compound & space group & functional & remark & relative energy vs. I-42m ordering [meV atom⁻¹] \\
\hline
Cu2HgSiTe4 & Aem2 & r²SCAN+D3(BJ) & doubtful: it includes the strain energy of another functional's geometry & 24.13 \\
LaBiAl2O6 & P4/nbm & RPBE & doubtful: it includes the strain energy of another functional's geometry & 3.859 \\